NbRuCu4 [F-43m, no. 216] by DFT-r2SCAN → formation energy from the elements -0.03 eV atom⁻¹
BaSrZnP2 [Cmc21, no. 36] by DFT-PBEsol → formation energy from the elements -0.96 eV atom⁻¹